First-principles data

According to LC-ωPBE-D3(BJ)/SMD//B3LYP-D4, the aqueous cleavage of the Ge-Ge bond of Ge(OGeH3)3-GeH3 (a cluster model of germanium under its native oxide) by HF2⁻ (3 further explicit waters, etchant at 1 mol/L, associative path) (remark: this method missed its lab check; the change with temperature is unreliable; rough, as its top isn't a saddle; ωB97M-V's barriers for Ge and SiGe are far above those from measured etch rates) has a log10 of the Eyring rate per bond in s⁻¹ (80 °C, 1 mol/L of etchant) of -12.5.
According to optB86b-vdW on r²SCAN geometries, rhodium diffusing by the vacancy mechanism in niobium trialuminide (NbAl3) [I4/mmm, no. 139] (on the Al sublattice, in a pair with one Al vacancy) (remark: the same calculation in r2SCAN missed its lab check) has an activation energy of diffusion at a fixed vacancy concentration of 1.90 eV.
At the r²SCAN-D4//ωB97X-D3(BJ) level, the product complex of the gas-phase protolysis W((CH3)3CN)2(N(CH3)2)2 + HCOOH → W((CH3)3CN)2(N(CH3)2)(HCOO) + HN(CH3)2 (singlet) (remark: not checked against measurements) shows an enthalpy at 298 K relative to the separated reactants of -111.0 kJ/mol.
According to r²SCAN on HSE06 geometries, a pair made of a gallium-on-arsenic antisite and a gallium-on-arsenic antisite in gallium(III) arsenide (GaAs) (charge 0, spin 1, about Cs symmetry, nucleus: As with 4 Ga at 2.45 to 2.47 Å, 3.98 Å from the atom with the most spin) (remark: the ground state is unsure) has a quadrupole coupling eQVzz/h of ⁷⁵As of -5.63 MHz and a net spin on the atom (in its Voronoi cell) of 0.052 electrons.
At the hybrid DFT (HSE06) level, N migration by the interstitial mechanism in theta-Al2O3 [C2/m] (path: the lowest for long-range travel along one line, charge -1) (remark: not checked against measurements) shows a lowest principal value of the saddle's elastic dipole less the ground state's orientation average (positive if it expands the crystal) of -6.3 eV, a middle principal value of the saddle's elastic dipole less the ground state's orientation average (positive if it expands the crystal) of -2.3 eV and a highest principal value of the saddle's elastic dipole less the ground state's orientation average (positive if it expands the crystal) of 4.7 eV.
At the r²SCAN on HSE06 geometries level, scandium on the tin site in rutile stannic oxide (charge 0, spin 1/2, about Cs symmetry, nucleus: O with 2 Sn at 2.16 to 2.18 Å and 1 Sc at 2.26 Å, with the most spin) shows a quadrupole coupling eQVzz/h of ¹⁷O of -8.54 MHz and a net spin on the atom (in its Voronoi cell) of 0.647 electrons.
At the PBEsol ΔSCF on r²SCAN geometries level, C on Si's site next to Hf on Si's site in beta-Si3N4 [P63/m] (charge -2, atom: Hf with 5 N at 2.02 to 2.29 Å, part of the defect) (remark: such values missed their lab check, which had only other elements; the frozen core may make Hf's shifts 10 to 20% too large) shows a core-level Hf 4f binding-energy shift (relative to Hf on Si's site at charge 0) of -0.23 eV.
According to PBEsol ΔSCF on r²SCAN+rVV10 geometries, a C atom (bonded to 2 H, O and C; C-O 1.47 Å, C-C 1.51 Å; one of 2 alike) of intact adsorbed Si(OEt)4 on Mo(110) with half a monolayer of O adsorbed at three-fold hollows in a (2×1) pattern (adsorbed at a surface density of 0.89 × 10¹⁴ per cm²) (remark: not checked against measurements; at best metastable, as a reacted form is lower) has a core-level C 1s binding-energy shift (relative to C bonded to 2 H, O and C in gaseous Si(OEt)4, after adding the adsorbate-free surface's work function) of -0.51 eV.
According to DFT (r2SCAN), a Ga atom (bonded to 4 O; 2.98 Å from the defect) at interstitial H (charge -1; as H on metal; nearest metals Ga at 1.5 Å, Zn at 2.2 Å, Ga at 2.7 Å, Ga at 3.0 Å and Ga at 3.3 Å) in amorphous Ga-Zn mixed oxide with a molar Ga-to-Zn ratio of 5:1 (remark: not checked against measurements; a learned potential made the glass; usually not the lowest form at this charge; includes a lasting rearrangement of the glass; without the cell's charged background, about 0.2 eV higher per unit of positive charge; with the core hole its sign may differ) has an initial-state Ga 1s binding-energy shift (relative to its element's mean in the defect-free film) of 0.06 eV and an initial-state Ga 1s binding-energy shift (relative to the same atom without the defect) of 0.11 eV.
At the RPBE on r²SCAN geometries level, Cr on Al's site in Mo3Al [Pm-3n] shows a magnetic moment of Cr of 1.44 μB.
According to rev-vdW-DF2, SiH4* dissociation to SiH3* + H* on the Co/Si termination of CoSi(100), EtCp-precovered at 1.9 nm⁻² (supercell area of 1.56 nm²) (remark: the saddle has no imaginary mode on a rigid slab; the saddle is mainly another motion than the bond's breaking) has a Si-H distance in the transition state (breaking bond) of 1.98 Å, a net Bader charge on the adsorbate in the transition state of -0.15 e and a zero-point correction to the forward barrier of -0.05 eV.
According to harmonic transition-state theory on optB88-vdW//rev-vdW-DF2, the reaction Ru(cymene)(chd)* + O* → Ru(cyclo[C(CH(CH3)2)CHCHC(CH2)CHCH])(chd)* + OH* on Ru(0001) precovered with 5.0 O per nm² (1.59 nm² cell, chd: 1,3-cyclohexadiene, cymene: p-cymene) (remark: the same calculation in rev-vdW-DF2 missed its lab check on clean surfaces' barriers; may be too fast, as any rise to the separated fragments isn't counted) has a log10 of the forward rate constant in s⁻¹ (200 °C, per site at unit coverages) of -2.4, a log10 of the forward rate constant in s⁻¹ (300 °C, per site at unit coverages) of 0.2 and a log10 of the forward rate constant in s⁻¹ (400 °C, per site at unit coverages) of 2.0.
According to HSE06 on r²SCAN geometries, an O atom (bonded to 1 In and 3 Zn at 2.00 to 2.12 Å) in amorphous In-Ga-Zn oxide (In:Ga:Zn = 1:1:4) (defect-free, quenched sample 5) (remark: such values missed their lab check; a learned potential made the glass) has a quadrupole coupling C_Q of ¹⁷O of 3.90 MHz.
At the DFT (r2SCAN) level, cleavage along the (110) plane of nickel monosilicide (NiSi) [Pnma, no. 62] (MnP type, b < a < c, corrugated cleavage with the two halves interlocking by 0.40 Å, Si-terminated on both sides) (remark: not checked against measurements) shows a relaxed work of separation (both faces together, in the 1×1 cell) of 3.78 J/m².
At the ωB97X-D3(BJ) level, gaseous ZrCl3(dmae) (name: trichloro(2-dimethylaminoethoxo)zirconium) shows a smallest Cl-Zr-N angle of 83 degrees, a largest Cl-Zr-N angle of 168 degrees, a smallest Cl-Zr-O angle of 98 degrees, a largest Cl-Zr-O angle of 126 degrees and a N-Zr-O angle of 72 degrees.
At the r²SCAN on r²SCAN+rVV10 geometries level, a C atom (in C4H12NSi; bonded to N and 3 C) of the adsorbed product of the step SiH2(NHtBu)2 → SiH2(NHtBu)* + NHtBu* on pristine TiN(100) (adsorbed at a surface density of 0.86 × 10¹⁴ per cm²) (remark: the program warned about the relaxation's electronic state; the product may have lower forms) shows a Bader charge of C (ground state) of 0.43 e.
At the harmonic transition-state theory on RPBE//rev-vdW-DF2 level, the reaction Si3H8* → SiH3SiH2SiH2* + H* on Si-terminated NbSi2(10-12) precovered with 7.8 CH3 per nm² (1.53 nm² cell) (remark: the surface itself rearranges; it may split as it lands; may include a further rebuilding of the surface; getting through the layer probably has a higher barrier; the reactant is unbound in this method, so this means little) shows a log10 of the forward rate constant in s⁻¹ (200 °C) of 3.0, a log10 of the forward rate constant in s⁻¹ (300 °C) of 4.4 and a log10 of the forward rate constant in s⁻¹ (400 °C) of 5.3.
At the r²SCAN+rVV10 on rescaled rev-vdW-DF2 geometries level, interstitial nitrogen beneath the stepped Rh(211) surface (nitrogen overlayer of 9.9 atoms/nm² (7 per cell), most loosely bound atom at its most stable interstitial site within a depth of 2.15 Å, others left adsorbed) (remark: the same calculation in rev-vdW-DF2 missed its lab check on pure metals; the slab may have a lower magnetic state; a whole plane shifted sideways, so it may depend on the slab's size; reference state: metastable, as a structure with two adatoms bonded lies lower) shows an energy relative to N on the surface of 0.10 eV.
At the ωB97M-V/SMD//B3LYP-D4 with no outer waters and a literature proton hydration energy level, the acid dissociation [Ag(C2HO4)(H2O)2] ⇌ [Ag(C2O4)(H2O)2]⁻ + H⁺ in water (ligand, in any protonation state: oxalate) (remark: this method missed its lab check; the method's mean absolute error on like measurements is 4.1 log units) shows a pKa at 25 °C of 2.8 and a standard Gibbs energy of reaction at 25 °C of 16.0 kJ/mol.
At the HSE06 on r²SCAN geometries level, an O atom (bonded to 1 In, 2 Ga and 1 Zn; 3.63 Å from the defect) at an O vacancy (charge +2; the missing O was bonded to 1 In, 1 Ga and 1 Zn; nearest metals Zn at 2.3 Å, In at 2.4 Å, Ga at 2.6 Å, In at 3.0 Å and In at 3.2 Å) in amorphous In-Ga-Zn oxide (In:Ga:Zn = 2:3:1) (remark: such values missed their lab check; a learned potential made the glass; includes a lasting rearrangement of the glass) shows a quadrupole coupling C_Q of ¹⁷O of 3.89 MHz.
At the r²SCAN+rVV10 level, the 180° domain wall on (010) in polar orthorhombic (Pca21) Hf0.750Zr0.250O2 (with the tetragonal pattern reversed and the polar layers in register, which is locally Pbca, one random arrangement of 168 sites) (remark: not checked against measurements) shows a mean barrier for the wall to move one step, held flat (with oxygen staying in its cation tetrahedron) of 636 mJ/m².
According to ωB97M-V/SMD//B3LYP-D4, the aqueous cleavage of the Si-Br bond of Si(SiH3)3-Br (a cluster model of silicon after a halogen's etch) by water (4 further explicit waters, in pure water, associative path) (remark: this method missed its lab check) has an electronic energy of the reactant complex relative to the separated reactants of -32.1 kJ/mol, an electronic energy of the intermediate relative to the separated reactants (adduct) of -52.0 kJ/mol, an electronic energy of the second transition state relative to the separated reactants (Si-Br breaks and H transfer) of -45.8 kJ/mol and an electronic energy of the product complex relative to the separated reactants of -64.8 kJ/mol.
According to DFT (PBEsol), rutile TiO2 with 2 Al_Ti and 1 V_O per 8-f.u. cell ((110) film held at 50% of the full epitaxial strain for an IrO2 substrate, most favorable configuration found, Cm (No. 8), ideal rutile coordinate system with a ≤ b) (remark: not checked against measurements; the film keeps a shear from its dopants' order) has a lattice constant a of 4.500 Å, a lattice constant b of 4.500 Å and a lattice constant c of 3.052 Å.
According to hybrid DFT (HSE06), C on O's site next to Sn on Hf's site in monoclinic HfO2 [P21/c] (on the O site with 3 Hf neighbours at a mean 2.08 Å, net spin 1 μB at charge +1 and 2 μB at charge 0) (remark: one charge is never the lowest (negative U); the spin is unsure; the host also self-traps holes; such energies were too low in their lab check) has a vertical emission energy if radiative (hole capture at charge 0) of 0.62 eV.
According to harmonic transition-state theory on optB88-vdW//rev-vdW-DF2, the reaction NiCl2* → NiCl* + Cl* on Ni-terminated δ-Ni2Si(100) (axes b < a < c) precovered with 7.6 CH3 per nm² (supercell area of 1.05 nm²) (remark: the same calculation in rev-vdW-DF2 missed its lab check on clean surfaces' barriers; the surface itself rearranges; the layer rearranges into a higher form than its reference, and a lower one may exist; the saddle has no imaginary mode on a rigid slab; the search may have missed a lower arrangement of the layer) has a log10 of the backward rate constant in s⁻¹ (300 °C, per site at unit coverages) of 2.8.
According to hybrid DFT (HSE06), interstitial H near the Si3N4/Si(111) interface (0.8 Å from interface 2 in a-Si3N4, bonded to 1 N for q = +1 and to 1 Si for q = -1) (remark: one site in one model) has a net spin moment (charge state +1) of 0.00 μB, a length of the H atom's shortest bond, to N (charge state +1) of 1.028 Å and an intrinsic atomic orbital (IAO) charge of the H atom (charge state +1) of 0.33 e.
According to LDA + Kubo-Greenwood on PBEsol geometries, randomly placed Ga atoms on Al sites in CuAl2 [I4/mcm] (24.8 per 100 lattice sites, or 37% of the Al sites, atoms at rest, averaged over directions) (remark: may be somewhat high, as the method gives the perfect crystal a resistivity too) has a residual resistivity of 3.9 μΩ cm and a residual resistivity per defect concentration of 0.16 μΩ cm per % of sites.
According to PBEsol ΔSCF on r²SCAN geometries, palladium on the gallium site in CuAu-type In0.5Ga0.5As (In and Ga in alternate (001) planes (the real alloy is mostly random), charge -1, atom: As with 1 Ga at 2.42 Å, 1 Pd at 2.47 Å and 2 In at 2.62 Å, 2.5 Å from the defect) (remark: such values missed their lab check; one k-point can split like atoms by about 0.3 eV) has a core-level As 3d binding-energy shift (relative to the perfect crystal) of -0.46 eV.
At the RPBE on rescaled r²SCAN geometries level, boron interstitial migration in TiAlN2 [I41/amd, no. 141] (path involves N kick-out, forming B_N) (remark: not checked against measurements) shows a migration barrier for diffusion in three dimensions (without zero-point energy) of 0.96 eV and a migration barrier for diffusion in three dimensions (with zero-point energy from r2SCAN) of 0.92 eV.
At the DD-PBE0 on HSE06 geometries level, a pair made of copper at an interstitial site and zirconium on the silicon site in α-quartz silicon dioxide (charge +2, spin 1/2, about C1 symmetry, nucleus: Zr with 4 O at 1.88 to 2.06 Å, part of the defect, 3.0 Å from the atom with the most spin) (remark: hardly checked against measurements for such a metal; the isotropic part is numerically unsure by about 3 MHz; the isotropic part lacks core polarization) shows an isotropic ⁹¹Zr hyperfine coupling a of 3.29 MHz.
According to PBE0-D3(BJ)/SMD//B3LYP-D4, aqueous Ga-N scission with HF2⁻ as the etching species (GaF2(H2O)-NHGa(OH)2(H2O) cluster for GaN) (3 added explicit waters, c(etchant) = 1 mol/L, via initial addition of the new group to the metal) (remark: this method missed its lab check; the change with temperature is unreliable; rough, as its top isn't a saddle; the metal has fewer neighbors than in many solids, so may react far more easily than its film; the metal may hold too few waters; ωB97M-V's barriers on metals are below measured ones; forms with a further bridge, which can be much lower, were left out) has a log10 of the Eyring rate per bond in s⁻¹ (80 °C, 1 mol/L of etchant) of 3.5.
According to rev-vdW-DF2 on r²SCAN+rVV10 geometries, the reaction Nb-O + HF → Nb-F + H-O of one molecule with one Nb-O bond in amorphous Nb2O5 network (for one representative 2 Å Nb–O bond, attacked Nb coordinated by 6 O, leaving O by 2 Nb, Nb–O–Nb angle 163°) (remark: barely checked against measurements; a learned potential made the glass; other bonds change too; probably about 0.2 eV too low, to judge by coupled cluster on molecules; the search is unsure in glasses with a metal; the attacked bond doesn't fully break) has a transition-state energy (relative to the free gas and the empty glass) of 0.29 eV.